Calculated properties

crystal; symmetry; method; CBM effective mass [m0]
Cd4Hg2SSe4Te; Cm; EV93; 0.07
Ag2Bi2O2SSe; P4mm; PBEsol; 0.18